Computed values

At the r2SCAN+rVV10 with HSE06 band edges level, P42/mnm SnO2(101)/Pnna BiTaO4(010) shows a valence-band offset (SnO2 minus BiTaO4) of -0.360 eV and a conduction-band offset (SnO2 minus BiTaO4) of -1.72 eV.